crystal	space group	system	functional	remark	work function Φ [eV]
RuTlOCl4	C2/m	sheet, 2 layers	rVV10	doubtful	6.92